DFT results

r²SCAN run on HfTcV (No. 74), (100)-oriented surface finished: surface formation energy = 2.92 J/m^2